Simulation summary

| compound | symmetry | case | functional | result |
|---|---|---|---|---|
| RuCoAl2 | P4/mmm | (110) surface, 6.2 Å film | PBEsol | density of states within about 0.2 eV of the Fermi level 1.117 states/eV per atom |
| trigonal WMo3S3Se5 | No. 156 | - | r²SCAN+D3(BJ) | lattice constant a 3.250 Å; lattice constant c 25.53 Å |